Q: What does GGA-PBEsol give for Zr₅CN₄ (R3̄m, No. 166) (under 4 GPa)?
A: The D(E) averaged from about 0.2 eV below to about 0.2 eV above E_F is 0.321 states/eV per atom.

Q: What does GGA-PBEsol give for Ni3Si (Pm-3m) (+2.4% biaxial strain in the (111) plane) (remark: doubtful)?
A: The D(E) averaged from about 0.2 eV below to about 0.2 eV above E_F is 0.468 states/eV per atom.

Task: estimate the r²SCAN+rVV10 result for MoSnSe₄ (P2/m, No. 10).
Answer: ΔH_f -0.38 eV atom⁻¹

Q: What does GGA-PBEsol give for NiTiSi₂ (P4/mmm, No. 123)?
A: The cell length a is 3.771 Å, the cell parameter along the c axis is 3.497 Å, the crystal density is 5.434 g/cm³, the mean distance to the closest neighbouring atom is 2.571 Å, the d_min(Si–first shell) is 2.571 Å and the longest Si bond length in the first coordination shell is 2.666 Å.